Calculated properties

We ran r2SCAN+rVV10 on an N atom (in C6H17HfN2O; bonded to 2 C and Hf; one of 2 alike) of the adsorbed product of the step O-Hf(NEtMe)3* + H2O → O-Hf(NEtMe)2(OH)* + HNEtMe (earlier: Hf(NEtMe)4 binds at O-H and loses NEtMe as HNEtMe) on a-Ta$_{2}$O$_{5}$ functionalized with OH at 4.7 groups/nm² (θ = 0.79 nm⁻²) (remark: one small patch, and a learned potential made the glass; the surface is metastable, as it has a lower form; the product may have lower forms) and found that its N–C bond length is 1.45 Å, its N–Hf bond length is 2.03 Å and its height z (z = 0 at the top heavy atom of the adsorbate-free surface) is 1.0 Å.
We ran r2SCAN+rVV10 on an N atom (bonded to 2 C and Si, and to W of the surface) of intact adsorbed trimethyl(pyrrolidino)silane on pristine W(110) (θ = 0.88 nm⁻²) and found that its N–C bond length is 1.51 Å, its N–Si bond length is 1.82 Å, its adsorbate–surface N–W bond length is 2.48 Å and its height z (z = 0 at the top heavy atom of the adsorbate-free surface) is 2.6 Å.
We ran r2SCAN+rVV10 on an N atom (in C6H20N4Ta; bonded to 2 C and Ta; one of 2 alike) of the adsorbed product of the step O-Ta(NMe2)4* + NH3 → O-Ta(NH2)(NMe2)3* + HNMe2 (earlier: Ta(NMe2)5 binds at O-H and loses NMe2 as HNMe2) on hydroxylated α-cristobalite SiO$_{2}$(101) (single silanols, 4.9 OH/nm²) (θ = 0.61 nm⁻²) (remark: the product may have lower forms) and found that its N–C bond length is 1.45 Å, its N–Ta bond length is 2.02 Å and its height z (z = 0 at the top heavy atom of the adsorbate-free surface) is 3.8 Å.
When an N atom (in C6H18N3Sn; bonded to 2 C and Sn) of the adsorbed product of the step O-H* + Sn(NMe2)4 → O-Sn(NMe2)3* + HNMe2 on hydroxylated (111)-oriented slab of bixbyite In$_{2}$O$_{3}$ with 3.4 bridged OH groups per nm² (θ = 0.56 nm⁻²) is calculated with r2SCAN+rVV10 (remark: the product may have lower forms), the N–C bond length is 1.45 Å, the N–Sn bond length is 2.03 Å and the height z (z = 0 at the top heavy atom of the adsorbate-free surface) is 3.6 Å.
When an N atom (in C4H12NSi; bonded to 2 C and Si) of the adsorbed product of the step SiH2(NEt2)2 → SiH2(NEt2)* + NEt2* on pristine p(2×2)-reconstructed Ge(100) with buckled dimers (θ = 0.78 nm⁻²) is calculated with r2SCAN+rVV10 (remark: the product may have lower forms), the N–C bond length is 1.46 Å, the N–Si bond length is 1.72 Å and the height z (z = 0 at the top heavy atom of the adsorbate-free surface) is 2.5 Å.
When an N atom (in C6H17N2OZr; bonded to 2 C and Zr; one of 2 alike) of the adsorbed product of the step O-Zr(NEtMe)3* + H2O → O-Zr(NEtMe)2(OH)* + HNEtMe (earlier: Zr(NEtMe)4 binds at O-H and loses NEtMe as HNEtMe) on hydroxylated (0001) surface of hexagonal La$_{2}$O$_{3}$ with 10.0 OH groups per nm² (θ = 0.83 nm⁻²) is calculated with r2SCAN+rVV10 (remark: one of several forms of this termination; the surface is metastable, as it has a lower form; the product may have lower forms), the N–C bond length is 1.45 Å, the N–Zr bond length is 2.11 Å and the height z (z = 0 at the top heavy atom of the adsorbate-free surface) is 2.9 Å.
When an N atom (in C4H12N2Si; bonded to 2 C and Si) of reacted SiH2(NMe2)2 (split into C4H12N2Si (on Ir) and 2 × H (on Ir)) on bare Ir(111) (coverage 0.98 per nm²) is calculated with r2SCAN+rVV10 (remark: other products may be lower), the N–C bond length is 1.46 Å, the N–Si bond length is 1.72 Å and the height z (z = 0 at the top heavy atom of the adsorbate-free surface) is 3.4 Å.
We ran r2SCAN+rVV10 on an N atom (in C6H14NSi; bonded to 2 C and Si) of reacted SiH3(NiPr2) (split into C6H14NSi (on Pt) and 3 × H (on Pt)) on pristine Pt(111) (θ = 0.94 nm⁻²) (remark: other products may be lower) and found that its N–C bond length is 1.48 Å, its N–Si bond length is 1.67 Å and its height z (z = 0 at the top heavy atom of the adsorbate-free surface) is 3.3 Å.